First-principles data

| Crystal | Symmetry | System | Theory | Remark | Result | observed |
|---|---|---|---|---|---|---|
| KLiH2S2 | P-4m2 | pressure: 8 GPa | PBE0 | - | calculated minimum vertical band gap 4.553 eV | - |
| W2GeSi3 | I41md | - | MACE-MPA-0 (machine-learned potential) | without LO-TO splitting | ω_max(Γ) 385 1/cm | - |
| LaTiCoAu | Amm2 | - | PBEsol | - | theoretical density 9.600 g/cm3; mean nearest-neighbour distance 2.481 Å; lattice parameter along the a axis 4.475 Å; cell parameter along the b axis 3.538 Å; cell length c 9.672 Å; average Ti-site bond length (7 nearest neighbors) 2.814 Å | - |
| Ca3GeS | Imma | under uniaxial strain of -4.5% in the [010] direction | r2SCAN | - | strain energy 9.519 meV atom⁻¹; tension-positive uniaxial stress -2.515 GPa | - |
| NaNbO3 | Amm2 | - | PBEsol | - | ΔEf -2.5 eV per atom | NaNbO3 (Pbcm): formation enthalpy -1315.9 kJ/mol (298 K) |
| Li2CuBr3 | P-3m1 | - | PBEsol | - | shear modulus (VRH average) 14.59 GPa; Young's modulus (Voigt–Reuss–Hill average) 38.76 GPa; elastic constant C11 60.18 GPa; elastic constant C12 29.20 GPa; elastic constant C13 25.07 GPa | - |
| In2GaAlSe6 | P-6m2 | - | MACE-MPA-0+D3(BJ) (machine-learned potential) | - | average volume per atom 24 A^3/atom | - |
| Mo3WSe8 | - | ultrathin sheet | PBE | - | ionization potential (IP) 5.1 eV | - |